| Formula | Symmetry | Functional | Result |
|---|---|---|---|
| Zr2PN | P63/mmc | r2SCAN | volume 15.2 Å³/atom |
| Al2Ag10Ca | Fmmm | r2SCAN | bulk modulus 90 GPa |